Y3ONSe2 [C2/m]
functional: r²SCAN
elastic shear modulus: 46.0 GPa
Young's modulus E: 116 GPa
Poisson ratio: 0.26
density: 5.19 g cm⁻³
K: 76.4 GPa
universal anisotropy: 0.68

ZnGa3Sb4 [I-42m]
functional: r2SCAN+rVV10
elastic shear modulus: 21.8 GPa
Young's modulus E: 57.7 GPa
Poisson ratio: 0.32
density: 5.63 g cm⁻³
K: 54.7 GPa
universal anisotropy: 0.61